DFT results

Q: What does ωB97M-V//ωB97X-D3(BJ) give for the OH⁻ + NbO fragmentation channel of gas-phase NbO(OH)⁻ (remark: not checked against measurements; a ground state's spin is unsure)?
A: The 0 K dissociation energy is 4.06 eV.

Q: What does ωB97M-V//ωB97X-D3(BJ) give for the gas-phase F-loss channel [PFBr]⁺ → [PBr]⁺ + F (remark: not checked against measurements)?
A: The 0 K dissociation energy is 5.23 eV.

Q: What does ωB97M-V//ωB97X-D3(BJ) give for the gas-phase dissociation WO(OMe)2⁻ → W(OMe)2 + O⁻ (remark: not checked against measurements; a ground state's spin is unsure)?
A: The 0 K dissociation energy is 6.24 eV.

Q: What does ωB97M-V//ωB97X-D3(BJ) give for the gas-phase F-loss channel [CF$_{3}$CH$_{2}$OH]⁺ → [CF$_{2}$CH$_{2}$OH]⁺ + F (parent molecule: 2,2,2-trifluoroethanol) (remark: not checked against measurements)?
A: The 0 K dissociation energy is 2.26 eV.

Q: What does ωB97M-V//ωB97X-D3(BJ) give for loss of Cl⁺ from gas-phase WFCl$_{5}$⁺ leaving neutral WFCl$_{4}$ (remark: not checked against measurements)?
A: The 0 K dissociation energy is 4.69 eV.

Task: estimate the ωB97M-V//ωB97X-D3(BJ) result for loss of Cl⁺ from gas-phase SiFCl$_{3}$⁺ leaving neutral SiFCl$_{2}$ (remark: not checked against measurements).
Answer: 0 K dissociation energy 6.23 eV

Q: What does ωB97M-V//ωB97X-D3(BJ) give for the gas-phase dissociation SiMe2I2⁺ (rearranged) → SiMe2I + I⁺ (remark: not checked against measurements)?
A: The 0 K dissociation energy is 4.80 eV.

Task: estimate the ωB97M-V//ωB97X-D3(BJ) result for the gas-phase dissociation AlH(OSiMe3)⁺ (rearranged) → Al(OSiMe3) + H⁺ (remark: not checked against measurements).
Answer: 0 K dissociation energy 8.42 eV

Q: What does ωB97M-V//ωB97X-D3(BJ) give for loss of Cl⁺ from gas-phase ZrCl(NH$_{2}$)$_{3}$⁺ leaving neutral Zr(NH$_{2}$)$_{3}$ (remark: not checked against measurements)?
A: The 0 K dissociation energy is 9.56 eV.

Task: estimate the ωB97M-V//ωB97X-D3(BJ) result for the gas-phase dissociation AlH3(SMe2)⁻ (in loosely held pieces) → AlH2(SMe2)⁻ + H (remark: not checked against measurements).
Answer: 0 K dissociation energy 3.45 eV

Task: estimate the ωB97M-V//ωB97X-D3(BJ) result for the gas-phase dissociation SiMe2(CF3)⁻ → SiMe(CF3) + CH3⁻ (remark: not checked against measurements).
Answer: 0 K dissociation energy 4.35 eV

Task: estimate the ωB97M-V//ωB97X-D3(BJ) result for the gas-phase Cl-loss channel [TaCl$_{5}$(NH$_{3}$)]⁺ → [TaCl$_{4}$(NH$_{3}$)]⁺ + Cl (remark: not checked against measurements).
Answer: 0 K dissociation energy 0.67 eV

Q: What does ωB97M-V//ωB97X-D3(BJ) give for SiCl(NH$_{2}$)$_{2}$⁺ formation via neutral loss of NH$_{2}$ from SiCl(NH$_{2}$)$_{3}$⁺ in the gas phase (remark: not checked against measurements)?
A: The 0 K dissociation energy is 1.90 eV.

Task: estimate the ωB97M-V//ωB97X-D3(BJ) result for the gas-phase dissociation BH3(PH3)⁻ (in loosely held pieces) → BH2(PH3)⁻ (rearranged) + H (remark: not checked against measurements; the ion is at best metastable; a dipole-bound anion wouldn't show in this basis).
Answer: 0 K dissociation energy 0.75 eV

Q: What does ωB97M-V//ωB97X-D3(BJ) give for the gas-phase dissociation iPr-amd⁺ (rearranged) → (CH3)2CHNC(CH3)N⁺ (rearranged) + iPr (parent molecule: the neutral radical of the N,N'-diisopropylacetamidinato ligand) (remark: not checked against measurements)?
A: The 0 K dissociation energy is 3.19 eV.

Task: estimate the ωB97M-V//ωB97X-D3(BJ) result for the gas-phase dissociation SnMe3(NHtBu)⁻ → SnMe3 + NHtBu⁻ (remark: not checked against measurements; the ion is at best metastable).
Answer: 0 K dissociation energy 1.77 eV

Q: What does ωB97M-V//ωB97X-D3(BJ) give for the gas-phase dissociation SiH3(iPr-amd)⁻ → SiH3⁻ + iPr-amd (iPr-amd: N,N'-diisopropylacetamidinato) (remark: not checked against measurements; the ion is at best metastable; a dipole-bound anion wouldn't show in this basis)?
A: The 0 K dissociation energy is 1.74 eV.

Task: estimate the ωB97M-V//ωB97X-D3(BJ) result for the gas-phase dissociation SnMe3(NEt2)⁻ → SnMe2(NEt2)⁻ + CH3 (remark: not checked against measurements; the ion is at best metastable).
Answer: 0 K dissociation energy 0.63 eV

Task: estimate the ωB97M-V//ωB97X-D3(BJ) result for the gas-phase dissociation PtMe2(cod)⁻ → PtMe(cod)⁻ (rearranged) + CH3 (cod: 1,5-cyclooctadiene) (remark: not checked against measurements; more diffuse functions might bind the anion more; the ion is at best metastable; a dipole-bound anion wouldn't show in this basis).
Answer: 0 K dissociation energy 1.67 eV

Task: estimate the ωB97M-V//ωB97X-D3(BJ) result for the gas-phase dissociation SiH2Ph⁻ → SiHPh + H⁻ (remark: not checked against measurements).
Answer: 0 K dissociation energy 3.44 eV

Task: estimate the ωB97M-V//ωB97X-D3(BJ) result for gas-phase bond cleavage in HfBr$_{2}$⁻ yielding HfBr + Br⁻ (remark: not checked against measurements).
Answer: 0 K dissociation energy 2.64 eV

Q: What does ωB97M-V//ωB97X-D3(BJ) give for the gas-phase dissociation MnOF2⁻ → MnF2⁻ + O (remark: not checked against measurements; unsure, as CCSD(T) disagrees)?
A: The 0 K dissociation energy is 4.30 eV.

Task: estimate the ωB97M-V//ωB97X-D3(BJ) result for the gas-phase Cl-loss channel [SnCl(OH)$_{3}$]⁺ → [Sn(OH)$_{3}$]⁺ + Cl (remark: not checked against measurements).
Answer: 0 K dissociation energy 1.05 eV

Q: What does ωB97M-V//ωB97X-D3(BJ) give for the gas-phase dissociation TaEtCl2⁺ (rearranged) → TaCl2 + C2H5⁺ (remark: not checked against measurements; a ground state's spin is unsure)?
A: The 0 K dissociation energy is 4.25 eV.

Q: What does ωB97M-V//ωB97X-D3(BJ) give for the gas-phase dissociation Pd(hfac)⁻ → Pd⁻ + hfac (hfac: hexafluoroacetylacetonato) (remark: not checked against measurements)?
A: The 0 K dissociation energy is 4.38 eV.

Task: estimate the ωB97M-V//ωB97X-D3(BJ) result for the gas-phase dissociation CuCp(CO)⁻ → CuCp⁻ + CO (remark: not checked against measurements; a structure keeps a stray imaginary mode; the ion is at best metastable).
Answer: 0 K dissociation energy 0.90 eV

Task: estimate the ωB97M-V//ωB97X-D3(BJ) result for the Ni⁻ + O$_{2}$CH dissociation channel of gaseous Ni(O$_{2}$CH)⁻ (remark: not checked against measurements; a ground state's spin is unsure).
Answer: 0 K dissociation energy 3.95 eV

Task: estimate the ωB97M-V//ωB97X-D3(BJ) result for MoCl$_{2}$Br$_{3}$⁻(g) → MoClBr$_{3}$⁻(g) + Cl(g) (remark: not checked against measurements).
Answer: 0 K dissociation energy 3.09 eV

Q: What does ωB97M-V//ωB97X-D3(BJ) give for the gas-phase dissociation ZrMe4⁺ → ZrMe3⁺ + CH3 (remark: not checked against measurements)?
A: The 0 K dissociation energy is 0.89 eV.

Task: estimate the ωB97M-V//ωB97X-D3(BJ) result for the gas-phase dissociation Ru(allyl)2⁻ → Ru(allyl)⁻ + allyl (remark: not checked against measurements; a ground state's spin is unsure; spin-contaminated; lacks the spin-orbit correction).
Answer: 0 K dissociation energy 3.89 eV

Q: What does ωB97M-V//ωB97X-D3(BJ) give for the gas-phase H-loss channel [GaH(OH)]⁺ → [Ga(OH)]⁺ + H (remark: not checked against measurements)?
A: The 0 K dissociation energy is 3.38 eV.

Task: estimate the ωB97M-V//ωB97X-D3(BJ) result for gas-phase fragmentation of the Ir(CO)(PH$_{3}$)⁻ anion to Ir(PH$_{3}$)⁻ and neutral CO (remark: not checked against measurements; unsure, as CCSD(T) disagrees; includes a large, rough spin-orbit shift; a ground state's spin is unsure).
Answer: 0 K dissociation energy 2.65 eV